Task: estimate the PBEsol result for In2GaAl2P5 (indium gallium aluminum phosphide) in R3m ([1-100] axis strained uniaxially by +2.4%) (remark: without LO-TO splitting).
Answer: highest optical phonon frequency at Γ 448 cm-1

Q: What does PBEsol give for BaCaTi2O6 (barium calcium titanium oxide) in Cmcm?
A: The formation energy is -3.21 eV atom⁻¹.

Task: estimate the LDA result for antiperovskite Fe3AlC.
Answer: electronic density of states near the Fermi level (within about 0.2 eV) 1.008 states/eV per atom, spin polarization around the Fermi energy -50.59 % and max. atomic spin moment m_s 1.229 Bohr magnetons

Q: What does PET-MAD-S 1.6 (machine-learned potential) give for Al8P3As5 in Cm (Cm order with 46% unlike pairs)?
A: The K_0 is 72 GPa.

Task: estimate the PBE result for B2 AlRu in Pm-3m.
Answer: K_0 206 GPa
Experiment gives it a bulk modulus of 208 GPa.

Task: estimate the PBEsol result for δ-TiH2 (remark: doubtful: the cell is unstable against strain in DFT).
Answer: elastic stiffness constant C11 128.1 GPa, elastic stiffness constant C12 163.2 GPa and elastic stiffness constant C44 -14.95 GPa

Task: estimate the PBE result for WO3 (tungsten oxide) in P1 (-2.25% biaxial strain parallel to (001), zero out-of-plane strain) (remark: doubtful).
Answer: m_h* (harmonic average over directions) 3.394 mₑ

Task: estimate the SevenNet-0 (machine-learned potential) result for fct FePt (under biaxial strain of -1.6% in the (001) plane) (remark: without LO-TO splitting).
Answer: highest optical phonon frequency at Γ 136 cm-1

Task: estimate the PBE+D3(BJ) result for PdTa2S2Se4 in C2/m (under biaxial strain of -1% in the (010) plane).
Answer: electronic density of states near the Fermi level (within about 0.2 eV) 0.195 states/eV per atom, strain energy per atom 1.777 meV per atom and avg. in-plane stress (+ = tension) -1.282 GPa

Q: What does PBE give for cubic BaZrO3 in Pm-3m (+1% biaxial strain in the (111) plane)?
A: The strain energy per atom is 2.585 meV per atom and the avg. in-plane stress (+ = tension) is 2.859 GPa.

Task: estimate the PBE+D3(BJ) result for AlBAs2 in P-6m2.
Answer: mean atomic volume 22.4 Å³ per atom

Task: estimate the PBE+D3 result for Sn2GeSi3N8 in Pm ([001] axis strained uniaxially by -1.2%).
Answer: m_h* (harmonic average over directions) 1.530 mₑ